Calculated properties

Within ωB97X-D3(BJ), gaseous Cu(dmae)2 (name: bis(2-dimethylaminoethoxo)copper) is found to have a Cu Hirshfeld charge of 0.57 e, a Hirshfeld charge on each 2-dimethylaminoethoxo ligand of -0.28 e, a Hirshfeld spin population on the Cu atom of 0.66 and a Hirshfeld spin population on each 2-dimethylaminoethoxo ligand of 0.17.